Computed values

Ti₅S₄ in I4/m, Se substitutional on S (SeS), 1/12 substitution by DFT-r2SCAN → substitution energy 0.6 eV
TiPd₁₂Sn₃ in P4/mmm, neutral Pd-on-Sn antisite (PdSn) (site 2 of 2), 32-atom host supercell by DFT-r2SCAN → mean radial shift ⟨Δr⟩ of the defect's first neighbours (negative if inward) -0.007 angstrom, maximum atomic displacement in the host lattice 0.076 angstrom